* quartz (SiO₂) (P3₂21, #154), B–Cu defect pair (B_Si–Cuᵢ), q = +1, point group C1: RPBE at r²SCAN's lattice average distance between the defect B atom and 2 neighboring O atoms 1.412 Å